monoclinic ordered Hg0.5Cd0.5O [C2/m]; HISS; calculated band gap by HISS: 2.76 eV; calculated excess of the least direct gap over the band gap by HISS: 0.02 eV